Simulation summary

Formula & Symmetry & System & Theory & Remark & Result & experiment \\
\hline
MoSi2-type Cr2Al & - & - & LDA & doubtful: it includes the strain energy of another functional's geometry & energy of formation -0.12 eV/atom & formation enthalpy -32.7 kJ/mol (C11) \\
zircon-type yttrium vanadate & - & +1.5% uniaxial strain along [110] & PBEsol & - & mean transverse strain -0.620 % & - \\
MnGeO4 & Cmmm & - & PBE & - & mean electron mass 0.44 m_e & - \\
Hf3AlN & Cmcm & +0.75% biaxial strain in the (001) plane & PET-OMat-S (machine-learned potential) & - & energy relative to the unstrained cell 1.773 meV/atom; mean in-plane stress, positive in tension 2.134 GPa & - \\
2H-SiC & P63mc & started as wurtzite & r2SCAN & - & energy of formation -0.36 eV/atom & SiC (phase not stated): formation enthalpy -15 kcal/mol (298 K) \\
gadolinium monobismuthide (GdBi) & Fm-3m & +1.6% biaxial strain in the (111) plane, other dimensions held & PBEsol & - & mean distance to the nearest neighbour 3.181 Å; shortest distance from Bi to its first shell of neighbours 3.181 Å; longest distance from Bi to its first shell of neighbours 3.181 Å & - \\
In4BP5 & Cm & -2% biaxial strain in the (001) plane & r2SCAN & - & mean electron mass 0.33 m_e & - \\
NiCuAl & P3m1 & - & EAM (force field) & doubtful: it relaxed to a cell whose proportions differ from the given one's by over 8% & lowest optical phonon at the zone centre (negative if imaginary) 83.71 cm⁻¹ & - \\
cubic perovskite BZO & - & +2% biaxial strain in the (110) plane, other dimensions held & PBEsol & doubtful & static permittivity 96.2 & unstrained BaZrO3 (perovskite, Pm-3m): static permittivity 43 (298 K) \\
Ir5CoSi2Ge & Pm & - & PBEsol & - & density of states within about 0.2 eV of the Fermi level 0.785 states/eV per atom; spin polarisation near the Fermi level 1.31 %; largest spin moment on one atom 0.886 μB & - \\
Pb2In2Se5 & P-3m1 & - & r²SCAN+rVV10 & - & calculated smallest direct gap 0.736 eV & - \\
AuAlSe2 & P3m1 & - & revPBE & doubtful: it includes the strain energy of another functional's geometry & energy of formation -0.31 eV/atom & - \\
Cr3FeSi4 & R3 & +1.2% biaxial strain in the (0001) plane & PBE & - & lattice constant a 6.555 Å; lattice constant c 7.795 Å; density 5.567 g/cm³; mean distance to the nearest neighbour 2.316 Å; shortest distance from Si to its first shell of neighbours 2.233 Å; longest distance from Si to its first shell of neighbours 2.891 Å & - \\
bismuth antimonate (BiSbO4) & P2_1/c & - & PBEsol & - & hole mass (harmonic mean over directions) 1.229 m_e & - \\
ordered HfS0.25Se1.5Te0.25 & Pm & +1.2% biaxial strain in the (001) plane & PBE+D3(BJ) & - & longest distance from S to its first shell of neighbours 2.552 Å; strain normal to the (001) plane -0.513 % & - \\
PbHgSeTe & P6_3mc & - & PET-OMAD-S+D3(BJ) (machine-learned potential) & - & elastic constant C44 3.60 GPa; Poisson's ratio (Hill average) 0.361 & - \\
berlinite (aluminum orthophosphate) & P3_121 & at 15 GPa & PBE & - & mean electron mass 0.46 m_e & - \\
Na6LiAgS4 & C2/m & +1% biaxial strain in the (010) plane & PBEsol & - & volume 23.0 Å³/atom & - \\
ordered Mg0.75Cd0.25O & Cm & at 2 GPa & SevenNet-l3i5 (machine-learned potential) & - & volume 12.5 Å³/atom & - \\
NbWAl10 & P312 & +1% biaxial strain in the (0001) plane & r2SCAN & - & volume 15.7 Å³/atom & - \\
rock-salt ScN & Fm-3m & +0.5% uniaxial strain along [001] & PET-MAD-S 1.6 (machine-learned potential) & - & lowest optical phonon at the zone centre (negative if imaginary) 348.1 cm⁻¹ & - \\
NaSnP & P4/nmm & - & MACE-MPA-0 (machine-learned potential) & - & elastic constant C11 16.43 GPa; elastic constant C12 46.52 GPa; elastic constant C13 29.62 GPa; elastic constant C33 71.36 GPa; elastic constant C44 0.29 GPa & - \\
ScYAl2O6 & P-3m1 & -1% biaxial strain in the (0001) plane & LDA & - & hole mass (harmonic mean over directions) 1.171 m_e & - \\
NaBaNbBiO6 & F-43m & - & rSCAN & - & density of states within about 0.2 eV of the Fermi level 0.168 states/eV per atom & - \\